DFT results

Sr2UHfP4 in #10; DFT-r2SCAN; μ_U 1.85 μ_B
Ca2Zn3In in #69; DFT-r2SCAN; resistivity–mean free path product along the worst axis 17.6 ×10⁻¹⁶ Ω m²
CuCoCr4S8 in #216; DFT-r2SCAN; mean atoms-in-molecules (AIM) basin volume for Cu 13.5 Å3; mean atoms-in-molecules (AIM) basin volume for Co 12.7 Å3; mean atoms-in-molecules (AIM) basin volume for Cr 9.5 Å3; mean atoms-in-molecules (AIM) basin volume for S 21.9 Å3
TiCoCuZn in #216; DFT-r2SCAN; net magnetic moment μ 0.00 μB/atom
La2Ir3ZnP4 in #115; DFT-r2SCAN; plasma energy 4.13 eV; r.m.s. Fermi speed 5.88 ×10⁵ m/s; ρ_0λ product 17.5 ×10⁻¹⁶ Ω m²; lowest free-carrier plasma energy 2.80 eV; maximum Drude plasma frequency 4.65 eV; ρ × λ (best axis) 14.0 ×10⁻¹⁶ Ω m²
Na2Cu2PoO6 in #12; DFT-r2SCAN; minimum Cu–O interatomic distance 1.95 Å; minimum Po–O interatomic distance 2.04 Å; minimum Na–O interatomic distance 2.27 Å
HgMnI3 in #2; r2SCAN+U+rVV10; formation enthalpy -0.56 eV/atom
CsPb2CrBr8 in P-1; r2SCAN+U+rVV10; separation of the two highest valence bands in the VBM spin channel 0.03 eV